Computed values

With PET-OMat-S (machine-learned potential), we obtain for a neutral Al vacancy in Ti7Al in Fm-3m (32-atom cell, Al-rich) a defect formation energy of 3.02 eV.
With hybrid DFT (HSE06), we obtain for the (110) surface of Pb3SSeTe in C2/m (12.4 Å film) a mean distance to the nearest neighbour of 2.894 Å, a distance between the film's outermost nuclei of 11.46 Å and a shortest distance between two atoms of 2.694 Å.
With DFT (PBEsol), we obtain for Ti₃MoNi₂ in P4/mmm (remark: without LO-TO splitting) a top optical phonon of 293 cm-1.
With BLYP, we obtain for the (11-20) surface of RuRh2 in P-3m1 (4.0 Å film) (remark: doubtful: it includes the strain energy of another functional's geometry) a surface energy of 1.87 J/m2.
Calculations on the (100) surface of LaCoGe₃ in I4mm (6.5 Å film) with DFT (r2SCAN) yield a mean distance to the nearest neighbour of 2.486 Å, a distance between the film's outermost nuclei of 4.474 Å and a shortest distance between two atoms of 2.252 Å.
Calculations on Y₄AlZn₅ in Amm2 with PET-MAD-S 1.6 (machine-learned potential) yield an energy of formation of -0.45 eV/atom.
Calculations on Mn at the Au position (Mn_{Au}) in Rb₄Au₂SbBi in Amm2 (1 in 8) with hybrid DFT (HSE06) (remark: doubtful: it includes the strain energy of another functional's geometry) yield a substitution energy of 1.20 eV.
Calculations on W at the Ti position (W_{Ti}) in Ti₂VAu in P4₂/mmc (1 in 16) with DFT (r2SCAN) yield a substitution energy of 0.89 eV.
Calculations on Pt at the Tl position (Pt_{Tl}) in TlBiSSe in R3m (1 in 7) with AM05 (remark: doubtful: it includes the strain energy of another functional's geometry) yield a substitution energy of 2.32 eV.
With rev-vdW-DF2, we obtain for a (101) thin film of Sr₃Ca₄ (about 9 Å thick ({710} on the underlying cubic axes), with Ba for the outermost Ca) a work function of 2.43 eV.
Calculations on the (10-10) surface of Sn₃BiTe₄ in R-3m (5.3 Å film) with hybrid DFT (HSE06) yield a work function of 3.84 eV.
Calculations on a neutral Zn-on-Ru antisite defect (Zn_{Ru}) in Zr₃RuZn₂ in P-3m1 (36-atom cell) with DFT (r2SCAN) yield a mean outward shift of the defect site's first shell of neighbours of 0.026 Å and a largest shift of a host atom of 0.032 Å.